| Formula | Space group | Case | Functional | Remark | Result |
|---|---|---|---|---|---|
| In$_{3}$Al$_{2}$P$_{3}$As$_{2}$ | R3m, rhombohedral | (0001) in-plane biaxial strain of -3.6%, no out-of-plane cell relaxation | DFT (PBEsol) | - | harmonic mean of the directional hole effective masses 0.197 m_e; energy difference ΔE with respect to the unstrained lattice 35.59 meV atom⁻¹; mean in-plane stress (negative in compression) -6.970 GPa |
| C$_{12}$H$_{6}$S$_{6}$ | C2/c, monoclinic | in the unit cell of C$_{12}$H$_{6}$Se$_{6}$ | r²SCAN+D3(BJ) | doubtful | harmonic mean of the directional hole effective masses 4.419 m_e |
| ZrP$_{2}$O$_{6}$H$_{2}$ | P$\bar{3}$m1, trigonal | biaxially strained by +0.8% in the (0001) plane | HSE06+D3 | doubtful | harmonic mean of the directional hole effective masses 1.881 m_e |
| C$_{2}$MgN$_{2}$Se$_{2}$ | P2$_{1}$/c, monoclinic | - | r²SCAN+D3(BJ) | - | harmonic mean of the directional hole effective masses 1.374 m_e |